AsF6IrO2 (Cmmm)
functional: LDA
remark: doubtful: it includes the strain energy of another functional's geometry
formation energy: -1.35 eV atom⁻¹

F6OsSr (R-3), constrained to the BaOsF6 lattice
functional: r²SCAN
largest single-site spin moment (m_max): 1.214 Bohr magnetons

AlB3N4 (Imm2)
functional: rev-vdW-DF2
cell volume per atom: 10.3 Å³ per atom

Ba2Si3O8 (P21), -1.5% biaxial strain in the (001) plane
functional: r²SCAN
remark: doubtful
direction-averaged hole mass m_h (harmonic mean): 5.308 m₀

BiCd2O6Sc (R3)
functional: QSGW
calculated minimum direct energy gap: 3.543 eV

NNbRu (P4/nmm)
functional: PBEsol
remark: without LO-TO splitting
highest Γ-point phonon frequency: 581 1/cm

CTaTi2 (P63/mmc), at 15 gigapascals
functional: PBEsol
N(E) within ~0.2 eV of E_F: 0.835 states/eV per atom

Au5In2Pd (Pmm2)
functional: r²SCAN
formation energy: -0.22 eV atom⁻¹

Ge2V (P6222), +2% (0001) biaxial strain
functional: r²SCAN
calculated electronic band gap: 0.00 eV

FeGaHf4 (P4/mcc)
functional: SevenNet-0 (machine-learned potential)
cell volume per atom: 19.2 Å³ per atom

Ge2Pd2U (I4/mmm)
functional: HSE06
N(E) within ~0.4 eV of E_F: 0.578 states/eV per atom
largest single-site spin moment (m_max): 2.675 Bohr magnetons
observed: ordered moment 2 μB (ThCr2Si2 type, for U)

Ni2ScTi (P4/mmm)
functional: OFR2
formation energy: -0.44 eV atom⁻¹

La2RbSe4Tl (P-6m2)
functional: HSE06
effective mass of electrons: 0.78 m₀

BaSc2FeO6 (R-3)
functional: HSE03
largest single-site spin moment (m_max): 2.032 Bohr magnetons

VFe5S8 (Pm), at 5 GPa
functional: mBEEF
N(E) within ~0.4 eV of E_F: 0.559 states/eV per atom

MgPZr3 (Pm-3m)
functional: MS1
cell volume per atom: 23.6 Å³ per atom